First-principles data

## Al6AsP5 (Cm)
HSE06@PBE results
computed band gap: 2.2 eV

## NbW2 (P-3m1), (10-10) surface plane, film 7.8 angstroms in thickness
DFT-HSE06 results
remark: doubtful: it includes the strain energy of another functional's geometry
surface energy: 3.6 J/m2

## ZrTeSe (Cm)
MACE-MPA-0 (machine-learned potential) results
elastic Debye temperature: 217.6 K

## Cd2Ge2AsP3 (C2)
DFT-HSE06 results
remark: doubtful: it includes the strain energy of another functional's geometry
energy of mixing from CdGeP2 and CdGeAs2 in the I-42d structure: 3.157 meV/atom

## In5Al3As8 (Pm), neutral V_In (site 5 of 5), 32 atoms/cell
DFT-PBEsol results
mean outward shift of the defect site's first shell of neighbours: -0.320 Å
largest shift of a host atom: 0.726 Å

## Ag3CuAl3 (I4mm), (110) surface plane, film 8.4 angstroms in thickness
vdW-DF-cx results
density of states within about 0.2 eV of the Fermi level: 0.309 states/eV per atom

## ZrAuIn (P6_3mc)
r²SCAN+SOC results
density of states within about 0.4 eV of the Fermi level: 0.299 states/eV per atom

## RaMg2S3 (Immm)
DFT-r2SCAN results
computed smallest direct gap: 3.180 eV

## WRuO4 (Cmmm), (100) surface plane, film 10.2 angstroms in thickness
DFT (LDA) results
density of states within about 0.2 eV of the Fermi level: 0.661 states/eV per atom

## BaMo2WSe3 (P21/m)
DFT-r2SCAN results
formation energy: -0.9 eV/atom

## KGdPdO3 (C2/m), neutral Gd vacancy, 36-atom cell
DFT-HSE06 results
remark: doubtful
computed widest gap near the Fermi level: 1.136 eV
net spin moment of the cell: 34 μB

## Sr3Fe2GaO9 (P-3m1), neutral Fe vacancy, 45-atom cell, from the pure elements
DFT-r2SCAN results
formation energy: 8.0 eV

## Sr2CuGe2O7 (P-421m)
DFT-HSE06 results
computed band gap: 3.5 eV

## Cd3InAlO6 (R3m), neutral O vacancy (site 6 of 6), 33-atom cell
DFT-HSE06 results
computed widest gap near the Fermi level: 1.250 eV
computed gap between filled and empty levels: 1.250 eV

## FrNa2AsS4 (I-42m), (100) surface plane, film 7.2 angstroms in thickness
r²SCAN+D3(BJ) results
ionization potential: 5.8 eV

## RbLiRuF6 (P312)
DFT-HSE06 results
computed band gap: 2.5 eV

## K2HN3C3O3 (Cmcm), neutral H_i, 24-atom cell, chemical potentials of the pure elements
r²SCAN+rVV10 results
remark: doubtful: it includes the strain energy of another functional's geometry
formation energy: 1.9 eV

## Zr3CN2 (P-6m2)
optB86b-vdW results
remark: doubtful: the average over energy may be far from the value at the Fermi level itself, and can even change the other way
density of states within about 0.4 eV of the Fermi level: 0.266 states/eV per atom

## Ni2SeS3 (P-3m1), two-dimensional structure, layer count 2
r²SCAN+D3(BJ) results
work function: 5.4 eV

## WSiO4 (I-4m2)
DFT-PBEsol results
volume: 11 Å³/atom

## Pt6Pd5Ga (Immm)
PET-OMat-S (machine-learned potential) results
bulk modulus: 200 GPa

## YCoRuGe2 (I-4m2)
DFT-PBEsol results
volume: 16 Å³/atom

## Fe3Pt (R-3m), Pd substituting for Pt, 1 in 8
PET-OMat-S (machine-learned potential) results
substitution energy: 0.4 eV

## high-pressure clinoenstatite (MgSiO3), Fe_Si, doped with 8.33% iron
DFT-PBEsol results
remark: doubtful: the cell isn't fully relaxed
net spin moment of the cell: 4 μB
largest spin moment on one atom: 2.803 μB